## chalcopyrite-type ZnSnSb2, -1.5% uniaxial strain along [100]
PBEsol results
atomic volume: 30.9 Å³/atom

## Cr3Zn [Cmmm, orthorhombic]
SevenNet-0 (machine-learned potential) results
atomic volume: 12.1 Å³/atom